First-principles data

M'-yttrium orthotantalate by a fit to the RPA's screening (on r2SCAN's bands) -> range-separation parameter μ 1.46 Å⁻¹
aluminum hafnium fluoride (AlHfF$_{7}$) (P2$_{1}$/c) by a fit to the RPA's screening (on r2SCAN's bands) -> range-separation parameter μ 1.47 Å⁻¹